Calculated properties

According to HSE, Ru_Hf in amorphous O45.45Hf18.18Si18.18N18.18 (average over sites) (remark: this method missed its lab check in oxides; a learned potential made the glass; only 1 of 6 sites gave a value) has an E_vert(+2→+1) referenced to the valence band maximum of 1.26 eV and a vertical charge transition level below the CBM, charge +2 to +1 of 3.04 eV. At the r²SCAN level, 193Ir Mössbauer spectroscopy of CuIrZr2 (No. 11) shows an Ir quadrupole splitting of 4.51 mm/s, an iridium electric field gradient (Vzz) of 28.2 ×10²¹ V/m² and a ηQ(Ir) of 0.48.